{"formula": "Ba₃SrO₄", "sg": "Pm3̄m", "xc": "PET-OMat-S (machine-learned potential)", "Voigt–Reuss–Hill shear modulus [GPa]": 38.16, "E_VRH [GPa]": 96.76, "stiffness matrix element C11 [GPa]": 124.3, "stiffness matrix element C12 [GPa]": 42.05, "stiffness matrix element C44 [GPa]": 36.32, "ν_H": 0.268}
{"formula": "Sr2Si", "sg": "Fm-3m", "case": "on the lattice of Ca2Si", "xc": "SevenNet-l3i5 (machine-learned potential)", "Voigt–Reuss–Hill shear modulus [GPa]": 8.88, "E_VRH [GPa]": 25.42, "stiffness matrix element C11 [GPa]": 88.41, "stiffness matrix element C12 [GPa]": 48.04, "stiffness matrix element C44 [GPa]": 4.75, "ν_H": 0.431}
{"formula": "Ti₂CoNiGe₂", "sg": "Pmn2₁", "xc": "PET-OMat-S (machine-learned potential)", "Voigt–Reuss–Hill shear modulus [GPa]": 73.26, "E_VRH [GPa]": 189.9, "ν_H": 0.296, "longitudinal acoustic velocity (polycrystalline average) [km/s]": 5.961, "speed of sound (shear waves, polycrystal) [km/s]": 3.207, "elastic Debye temperature θ_D [K]": 443.0}
{"formula": "BaTiO₃", "sg": "Pm3̄m", "case": "at the lattice parameters of BaTaO₃", "xc": "PET-OMat-S (machine-learned potential)", "Voigt–Reuss–Hill shear modulus [GPa]": 83.80, "E_VRH [GPa]": 202.9, "stiffness matrix element C11 [GPa]": 197.8, "stiffness matrix element C12 [GPa]": 76.49, "stiffness matrix element C44 [GPa]": 104.1, "ν_H": 0.211, "observed": "unstrained BaTiO3 (P4mm): Poisson's ratio 0.3 (ceramic, approximate value); unstrained BaTiO3 (cubic, Pm-3m): Young's modulus 120 GPa (ceramic, above Tc), C11 214 GPa, C12 140 GPa, C44 119 GPa; unstrained BaTiO3 (tetragonal, P4mm): shear modulus 67 GPa (polycrystal, 293 K, isotropic average from single-crystal data)"}
{"formula": "Cu2HgTiTe4", "sg": "I-42m", "xc": "PET-MAD-S 1.6 (machine-learned potential)", "Voigt–Reuss–Hill shear modulus [GPa]": 12.65, "E_VRH [GPa]": 35.09, "stiffness matrix element C11 [GPa]": 60.91, "stiffness matrix element C12 [GPa]": 45.88, "stiffness matrix element C13 [GPa]": 46.77, "stiffness matrix element C33 [GPa]": 65.48}
{"formula": "LaBiIn2O6", "sg": "P-3m1", "xc": "MACE-MPA-0 (machine-learned potential)", "Voigt–Reuss–Hill shear modulus [GPa]": 45.28, "E_VRH [GPa]": 121.3, "stiffness matrix element C11 [GPa]": 182.6, "stiffness matrix element C12 [GPa]": 100.3, "stiffness matrix element C13 [GPa]": 102.0, "stiffness matrix element C33 [GPa]": 164.8}
{"formula": "LuInGa₂O₆", "sg": "P3̄m1", "xc": "SevenNet-0+D3(BJ) (machine-learned potential)", "Voigt–Reuss–Hill shear modulus [GPa]": 68.16, "E_VRH [GPa]": 180.5, "stiffness matrix element C11 [GPa]": 249.6, "stiffness matrix element C12 [GPa]": 134.6, "stiffness matrix element C13 [GPa]": 131.4, "stiffness matrix element C33 [GPa]": 245.2}
{"formula": "HfZr₅N₆", "sg": "P2/m", "xc": "PET-OMat-S (machine-learned potential)", "Voigt–Reuss–Hill shear modulus [GPa]": 129.9, "E_VRH [GPa]": 329.8}